First-principles data

According to HISS, chlorine incorporated in place of oxygen in the amorphous InGaZnO$_{4}$ network (at an O site originally bonded to Ga at 1.83 Å, Ga at 1.85 Å, Zn at 1.96 Å) (remark: a learned potential made the glass; not checked against measurements; one site in one model; the ion has left its site, so it's more like an interstitial near a neutral vacancy) has a (1+/1-) level's depth below the conduction band minimum of -0.57 eV.